Calculated properties

## WTiN2 (space group P3m1), using the WMoN2 cell parameters
DFT-PBE results
N(EF): 0.529 states/eV per atom

## gallium arsenide (space group P6_3/mmc), at 4 GPa
PBE+D3(BJ) results
N(EF): 0.387 states/eV per atom

## ordered Hf0.6Zr0.4N (space group C2/m)
DFT-PBE results
N(EF): 0.314 states/eV per atom

## TlInAsBr (space group Fmmm), +2% biaxial strain in the (100) plane, other dimensions held
DFT-PBEsol results
N(EF): 0.180 states/eV per atom
strain energy Es: 2.400 meV atom⁻¹
half-trace of the in-plane stress tensor (compression negative): 0.901 GPa

## PtCo2GaAl2 (space group Cmmm)
DFT (r2SCAN) results
N(EF): 0.295 states/eV per atom

## Au4PbGeP4 (space group Amm2)
DFT-PBE results
N(EF): 0.327 states/eV per atom

## zirconium monochloride (space group R-3m)
PBE+D3(BJ) results
N(EF): 0.294 states/eV per atom
⟨vF⟩: 2.047 10⁵ m/s

## La2FeAlO6 (space group P4/mmm)
DFT-PBE results
N(EF): 0.263 states/eV per atom
spin polarization around the Fermi energy: -55.66 %

## MnPtPd2Co4 (space group Pmmm)
DFT-PBE results
N(EF): 1.212 states/eV per atom
spin polarization around the Fermi energy: -66.59 %
maximum atom-resolved spin moment: 3.353 Bohr magnetons

## IrTiSi2 (space group Pmn2_1)
LAK results
N(EF): 0.509 states/eV per atom

## Fe3CoNi2P3 (space group Amm2)
DFT-PBEsol results
N(EF): 0.849 states/eV per atom
spin polarization around the Fermi energy: -77.95 %
maximum atom-resolved spin moment: 1.685 Bohr magnetons

## FeMo (space group Pm-3m)
DFT (r2SCAN) results
N(EF): 0.772 states/eV per atom
⟨vF⟩: 4.241 10⁵ m/s
spin polarization around the Fermi energy: 15.17 %
Hill shear modulus: 73.08 GPa
isotropic Young's modulus in the Voigt–Reuss–Hill (VRH) scheme: 195.4 GPa
elastic constant C11: 260.4 GPa

## InTlNSb (space group P3m1)
DFT (LDA) results
N(EF): 0.443 states/eV per atom

## HfPtTe4 (space group P2/m)
r²SCAN+rVV10 results
N(EF): 0.276 states/eV per atom

## RuIrGa2 (space group P4/mmm)
DFT (LDA) results
N(EF): 0.361 states/eV per atom
⟨vF⟩: 6.291 10⁵ m/s

## ZrNbC2 (space group R-3m), +1.5% [0001] uniaxial strain
DFT-PBE results
N(EF): 0.343 states/eV per atom
⟨vF⟩: 6.602 10⁵ m/s
strain energy Es: 3.365 meV atom⁻¹
applied uniaxial stress (σ > 0 for tension): 6.224 GPa